Computed values

compound; symmetry; case; method; static dielectric constant
CsLiZnSe2; I-4m2, #119; in the CsLiZnS2 lattice; r2SCAN+D3(BJ); 7.8